initially bare Si(100), with buckled dimers (p(2×2)), after adsorbing 6.8 I per nm², 1.18 nm² cell by HSE06//r2SCAN+rVV10 (remark: r2SCAN+rVV10 missed its lab check on level shifts) → surface-modification-induced change in vacuum level relative to the electrostatic potential at the slab center 0.17 eV
4H-SiC(000-1) with one H on each top C atom, after adsorbing 12.2 O per nm², surface unit cell of 0.98 nm² by HSE06//r2SCAN+rVV10 (remark: a rebuilt layer, which a real surface needn't reach; on the hexagonally stacked one of this polytype's two terraces; r2SCAN+rVV10 missed its lab check on level shifts) → surface-modification-induced change in vacuum level relative to the electrostatic potential at the slab center 0.23 eV
SrO-terminated tetragonal SrTiO3(001), initially clean, with 0.8 HBr nm⁻² adsorbed, surface unit cell of 1.21 nm² by rev-vdW-DF2//r2SCAN+rVV10 → surface-modification-induced change in vacuum level relative to the electrostatic potential at the slab center 1.19 eV
(100) surface of Si0.5Ge0.5, reconstructed p(2×2) with buckled dimers and initially bare, after adsorbing 13.1 O per square nanometre, surface unit cell of 1.23 nm² by RPBE//r2SCAN+rVV10 (remark: a rebuilt layer, which a real surface needn't reach; one random arrangement of the alloy; r2SCAN+rVV10 missed its lab check on level shifts) → surface-modification-induced change in vacuum level relative to the electrostatic potential at the slab center -0.49 eV
initially bare amorphous-phase InGaZnO4 with 7.7 × 10¹⁴ S atoms/cm² incorporated in place of O, surface unit cell of 1.16 nm² by rev-vdW-DF2//r2SCAN+rVV10 (remark: a rebuilt layer, which a real surface needn't reach; one patch of a glass that a learned potential made; the slab may be too thin) → surface-modification-induced change in vacuum level relative to the electrostatic potential at the slab center 0.40 eV
rutile GeO2 with 2.8 substitutions per nm² (2 Br for one O) on its originally clean (110) facet, surface unit cell of 1.07 nm² by r2SCAN+rVV10 (remark: sensitive to the slab's thickness) → surface-modification-induced change in vacuum level relative to the electrostatic potential at the slab center -0.21 eV